First-principles data

* Sc₃Ru₃SiP₂ (space group #189): DFT-r2SCAN net moment 0.00 μB/atom
* Sc₂TaCo₅B₂ (space group #127): DFT-r2SCAN (remark: the magnetic order is undecided) net moment 0.11 μB/atom
* Y₅MgAl₃ (space group #193): DFT-r2SCAN net moment 0.00 μB/atom
* BaBi₂O₄ (space group #15): DFT-r2SCAN net moment 0.00 μB/atom
* Li₈Nb₂O₉ (space group #2): DFT-r2SCAN net moment 0.00 μB/atom
* Fe₅Ga₂Ge (space group #139): DFT-r2SCAN net moment 0.00 μB/atom
* EuOI (space group #129): r2SCAN+rVV10 net moment 2.00 μB/atom
* CuGeAsS (space group #31): r2SCAN+rVV10 net moment 0.00 μB/atom
* LaMn₄Si₂ (space group #65): DFT-PBEsol net moment 0.00 μB/atom
* AlS (space group #194): HSE06+D3 net moment 0.00 μB/atom
* Bi11Sc12O44(PO4) (space group C2): r2SCANh net moment 0.00 μB/atom
* orthorhombic PdS₂: DFT-r2SCAN net moment 0.00 μB/atom